Simulation summary

We ran r2SCAN+U on monoclinic Zn2MnO3 [Cc, No. 9] and found that its shear modulus of elasticity is 35 GPa and its Young's modulus E is 96 GPa. When tetragonal VN [I4/mmm, No. 139] is calculated with r²SCAN, the shear modulus of elasticity is 147 GPa and the Young's modulus E is 372 GPa. In experiments on VN (NaCl type, Fm-3m), the shear modulus is 142 GPa. In experiments on VN (cubic, Fm-3m), the Young's modulus is 380 GPa (298 K). When cubic ZnRh2Te4 [Fd-3m, No. 227] is calculated with r2SCAN+rVV10, the shear modulus of elasticity is 34 GPa and the Young's modulus E is 89 GPa. We ran r2SCAN+rVV10 on monoclinic Cu9Sc5Se12 [P2, No. 3] and found that its shear modulus of elasticity is 34 GPa and its Young's modulus E is 87 GPa.